silanol-terminated SiO2(101) in the α-cristobalite structure, αOH = 4.9 OH/nm² (single silanols only), reaction O-H* + SiMe3(NC4H8) → O-SiMe3* + pyrrolidine (first ligand exchange), 1.63 nm² cell by rev-vdW-DF2//r2SCAN+rVV10 (remark: r2SCAN+rVV10 missed its lab check on barriers; a higher saddle may lie on the way; a lower path may exist) => forward reaction barrier from the adsorbed state 0.50 eV, transition-state energy relative to the separated reactants -0.51 eV